Relaxed structures from a DFT study of Al on Ge's site in Ge4Se3S (P-1)

They can include metastable forms and reference structures, such as a clean host or a free molecule. Learned potentials proposed many of the starting structures, and made any amorphous part.

A periodic cell (AlGe31S8Se24, charge +1), relaxed in r2SCAN+rVV10:
64
Lattice="-11.7588 0.0165 -0.0215 3.5389 -2.9523 -10.8487 -3.7098 -11.5476 0.0072" pbc="T T T"
Ge -11.83 -13.378 -9.452
Ge -5.92 -13.399 -9.505
Ge -3.498 -10.526 -9.477
Ge -1.098 -7.679 -9.507
Ge -6.974 -7.623 -9.53
Ge -9.345 -10.574 -9.423
Ge -4.511 -4.77 -9.39
Ge 1.367 -4.8 -9.421
Se -8.42 -13.788 -9.185
Se -6.012 -10.879 -9.216
Se -9.472 -8.034 -9.23
Se -3.609 -7.996 -9.225
Se -7.036 -5.084 -9.215
Se -1.145 -5.145 -9.201
Se -2.535 -13.803 -9.134
Se -0.12 -10.893 -9.098
S -3.092 -10.868 -7.079
S -9.957 -5.176 -7.067
S -8.886 -10.889 -7.047
Se -0.685 -8.005 -6.978
Se -6.546 -7.941 -7.022
S -4.06 -5.126 -7.031
Se -1.744 -2.191 -6.987
Se -7.64 -2.214 -6.828
Ge -8.767 -13.284 -6.663
Ge -2.984 -13.25 -6.669
Ge -6.502 -10.485 -6.715
Ge -9.907 -7.592 -6.726
Ge -4.02 -7.545 -6.71
Ge -7.586 -4.84 -6.701
Ge -1.674 -4.747 -6.707
Ge -0.738 -10.512 -6.645
Al -8.461 -1.597 -4.445
Ge -10.213 -9.705 -4.169
Ge 0.423 -4.011 -4.171
Ge -4.439 -9.667 -4.085
Ge -7.918 -6.932 -4.132
Ge -2.097 -6.853 -4.107
Ge -5.407 -3.963 -4.121
Ge -3.141 -1.126 -4.134
Se -10.007 -12.262 -3.887
Se -4.362 -12.229 -3.878
S -8.896 -3.753 -3.886
S -7.846 -9.34 -3.788
S -2.046 -9.256 -3.833
Se -11.316 -6.505 -3.845
Se -5.401 -6.501 -3.825
S -3.042 -3.551 -3.777
Se -9.392 -0.708 -2.29
Se -10.784 -9.362 -1.69
Se -11.82 -3.561 -1.706
Ge -13.276 -9.812 -1.576
Se -4.908 -9.332 -1.578
Se -8.366 -6.466 -1.627
Se -2.491 -6.441 -1.603
Se -5.951 -3.591 -1.634
Se -3.527 -0.674 -1.618
Ge -0.035 -1.061 -1.473
Ge -7.427 -9.686 -1.396
Ge -8.478 -3.924 -1.434
Ge -2.59 -3.898 -1.404
Ge -10.877 -6.833 -1.335
Ge -4.997 -6.795 -1.314
Ge -6.032 -1.067 -1.323
